First-principles data

PbHf3Se8 [Cmmm], +0.75% axial strain in the [010] direction | PBEsol | electronic density of states near the Fermi level (within about 0.4 eV): 0.431 states/eV per atom | strain energy per atom: 0.444 meV atom⁻¹ | longitudinal stress in uniaxial tension (+) or compression (−): 0.741 GPa
Ca3Zn4As4 [Immm] | PBEsol | electronic density of states near the Fermi level (within about 0.4 eV): 0.195 states/eV per atom
TiV2NbO8 [Pmmm], -0.8% axial strain in the [100] direction | PBE | electronic density of states near the Fermi level (within about 0.4 eV): 0.485 states/eV per atom | spin polarization near the Fermi level: 76.25 % | maximum atom-resolved spin moment: 1.275 Bohr magnetons | strain energy per atom: 0.711 meV atom⁻¹ | longitudinal stress in uniaxial tension (+) or compression (−): -2.350 GPa
TiCrO4 [Pmn21], applied [010]–[001] shear of +0.75% | PBEsol | electronic density of states near the Fermi level (within about 0.4 eV): 0.195 states/eV per atom | spin polarization near the Fermi level: 99.77 % | maximum atom-resolved spin moment: 1.633 Bohr magnetons | strain energy per atom: 0.071 meV atom⁻¹ | stress in shear: 0.288 GPa
W2MoIrO8 [Cmm2] | revTPSS | electronic density of states near the Fermi level (within about 0.4 eV): 0.518 states/eV per atom
ZrNbO4 [P21/m], with the lattice vectors of ZrTiO4 | PBEsol (remark: doubtful) | electronic density of states near the Fermi level (within about 0.4 eV): 0.521 states/eV per atom
MnS2 [Fd-3m], +1.5% axial strain in the [111] direction | SCAN | electronic density of states near the Fermi level (within about 0.4 eV): 0.164 states/eV per atom | spin polarization near the Fermi level: -9.04 % | maximum atom-resolved spin moment: 2.978 Bohr magnetons; vs measured: unstrained MnS2 (pyrite, Pa-3): ordered moment 5 μB (for Mn)
monoclinic Nb6C5, uniaxial strain ∥ [100]: +2.4%, transverse dimensions constant | PBE | electronic density of states near the Fermi level (within about 0.4 eV): 0.362 states/eV per atom | strain energy per atom: 8.643 meV atom⁻¹ | longitudinal stress in uniaxial tension (+) or compression (−): 9.616 GPa
W2SeS6O3 [Cmmm] | PBE | electronic density of states near the Fermi level (within about 0.4 eV): 0.576 states/eV per atom
Au2Ag7Sn3 [Amm2], applied [010]–[100] shear of +3.6% | PBEsol (remark: doubtful) | electronic density of states near the Fermi level (within about 0.4 eV): 0.282 states/eV per atom
Ge2InSbTe5 [P-3m1], (0001) in-plane biaxial strain of +2.4% | LDA | electronic density of states near the Fermi level (within about 0.4 eV): 0.262 states/eV per atom
Pt2NiCu9 [P4/mmm], (110) in-plane biaxial strain of -2% | PW91 (remark: doubtful) | electronic density of states near the Fermi level (within about 0.4 eV): 0.448 states/eV per atom
NbWTa2Se8 [P3m1], at a pressure of 6 GPa | PBE+D3(BJ) | electronic density of states near the Fermi level (within about 0.4 eV): 0.523 states/eV per atom
Al4HfZrC5 [R3m], +1.5% axial strain in the [11-20] direction | AM05 | electronic density of states near the Fermi level (within about 0.4 eV): 0.159 states/eV per atom
Na9Ga4 [Cmcm], -4.5% (001) biaxial strain, out-of-plane dimension fixed | r2SCAN | electronic density of states near the Fermi level (within about 0.4 eV): 0.408 states/eV per atom | strain energy per atom: 17.94 meV atom⁻¹ | mean in-plane stress (negative in compression): -2.682 GPa
NbMo3 [P2/m] | PBE | electronic density of states near the Fermi level (within about 0.4 eV): 0.527 states/eV per atom
HfZr2NbO8 [P-4m2], (110) in-plane biaxial strain of +1.5% | PBEsol (remark: doubtful) | electronic density of states near the Fermi level (within about 0.4 eV): 0.254 states/eV per atom
Sr3Au2 [R-3], applied [0001]–[11-20] shear of +3.38% | PBE | electronic density of states near the Fermi level (within about 0.4 eV): 0.660 states/eV per atom | strain energy per atom: 1.291 meV atom⁻¹ | stress in shear: 0.364 GPa
AgSbOTe [P3m1] | r2SCAN+rVV10 | electronic density of states near the Fermi level (within about 0.4 eV): 0.384 states/eV per atom
IrNi3Si8 [Cmmm] | PBE | electronic density of states near the Fermi level (within about 0.4 eV): 0.258 states/eV per atom
NiPdRh4S8 [F-43m], (001) in-plane biaxial strain of +2.4% | PBEsol | electronic density of states near the Fermi level (within about 0.4 eV): 0.631 states/eV per atom
LaNi3 [R-3m], +1% biaxial strain in the (0001) plane, other dimensions held | PBEsol (remark: doubtful) | electronic density of states near the Fermi level (within about 0.4 eV): 0.843 states/eV per atom
HfZrVN3 [P-3m1], ordered P-3m1 structure with 33% unlike-atom pairs | LDA | electronic density of states near the Fermi level (within about 0.4 eV): 0.507 states/eV per atom
Co3Ni2Si10 [R-3m], -4.5% biaxial strain in the (11-20) plane | LDA | electronic density of states near the Fermi level (within about 0.4 eV): 0.211 states/eV per atom | mean in-plane stress (negative in compression): -20.41 GPa
Pd3Ni4 [R-3m], no spin | r2SCAN (remark: doubtful) | electronic density of states near the Fermi level (within about 0.4 eV): 1.844 states/eV per atom
Pd [Fm-3m] | PBE (remark: doubtful: the average over energy may be far from the value at the Fermi level itself, and can even change the other way) | electronic density of states near the Fermi level (within about 0.4 eV): 1.679 states/eV per atom
HfTiV2O8 [P2], -0.8% biaxial strain in the (001) plane | PBE | electronic density of states near the Fermi level (within about 0.4 eV): 0.390 states/eV per atom | spin polarization near the Fermi level: 97.05 % | maximum atom-resolved spin moment: 1.076 Bohr magnetons | strain energy per atom: 1.436 meV atom⁻¹ | mean in-plane stress (negative in compression): -2.221 GPa
Ti4Co7Ge6 [Im-3m], at 8 GPa | PBE (remark: doubtful) | electronic density of states near the Fermi level (within about 0.4 eV): 0.571 states/eV per atom
Zr4Hf3N7 [C2/m], (001) in-plane biaxial strain of +3% | PBEsol | electronic density of states near the Fermi level (within about 0.4 eV): 0.305 states/eV per atom | strain energy per atom: 31.12 meV atom⁻¹ | mean in-plane stress (negative in compression): 14.01 GPa
WMo3N4 [Cmce] | AM05 (remark: doubtful: the cells may differ in a second way, such as a distortion that only some of them made, so their differences needn't come from the stated change) | electronic density of states near the Fermi level (within about 0.4 eV): 0.451 states/eV per atom | total energy with respect to the P63mc-ordered phase: 5.912 meV atom⁻¹
honeycomb Na2IrO3 | r2SCAN | electronic density of states near the Fermi level (within about 0.4 eV): 0.342 states/eV per atom | spin polarization near the Fermi level: -65.87 % | maximum atom-resolved spin moment: 0.451 Bohr magnetons; vs measured: ordered moment 0.22 μB (for Ir, zigzag order, neutron diffraction)
Zr5TiN6 [Pmmm], -3% biaxial strain in the (001) plane | AM05 | electronic density of states near the Fermi level (within about 0.4 eV): 0.331 states/eV per atom